HSE06+BSE gives SrZn₂F₆ (#162) a binding energy of the first direct exciton of 1.779 eV, a first bright exciton energy E_X of 5.809 eV and an index of refraction n at a wavelength of 589 nm accounting for electron-hole attraction of 1.530. hybrid DFT (HSE06) predicts that HfTi2In (P4/mmm) has a DOS within ~0.4 eV of E_F of 0.802 states/eV per atom. DFT (r2SCAN) gives CaPt₂GaSn (#129) a mean atomic volume of 20.4 A^3/atom. HISS gives a vanadium substitutional on Mo in TiMoC (#109) (substituted fraction x = 1/10) a DOS within ~0.4 eV of E_F of 0.332 states/eV per atom.